Crystal, Space group, Case, Functional, Remark, Result
InN (indium mononitride), P63mc, "Frank–Shockley partial dislocation, Burgers vector b = 1/6⟨2-203⟩, dislocation line ∥ ⟨11-20⟩, stacking fault plane (0001), most stable core found, periodic dipole array, core–core distance 15 Å", LAK on r²SCAN geometries, "the same calculation in HSE06 missed its lab check; the cell has little or no gap, so it may not be converged; bands overlap or are partly filled", "highest filled level above the bulk valence band (over both cores, with a bulk gap of 0.23 eV) 1.00 eV; lowest empty level above the bulk valence band (over both cores, with a bulk gap of 0.23 eV) 1.10 eV"
ZnTe (zinc telluride), F-43m, "30° Shockley partials, dislocation with b = 1/6⟨112⟩ lying along ⟨110⟩ in the (111) slip plane, lowest-lying core structure located, periodic dipole model, 21 Å between cores", HSE06 on r²SCAN geometries, this method missed its lab check, "highest filled level above the bulk valence band (over both cores, with a bulk gap of 2.24 eV) 0.50 eV; lowest empty level above the bulk valence band (over both cores, with a bulk gap of 2.24 eV) 2.08 eV"
AlN (aluminium nitride), P63mc, "threading dislocation of pure edge character (Burgers vector a), Burgers vector 1/3⟨11-20⟩, line along [0001], glide plane (1-100), core structure: 4 ring, dipole array with cores 18 Å apart", r²SCAN, the same calculation in HSE06 missed its lab check, highest filled level above the bulk valence band (with a bulk gap of 4.91 eV) 0.56 eV; lowest empty level above the bulk valence band (with a bulk gap of 4.91 eV) 4.13 eV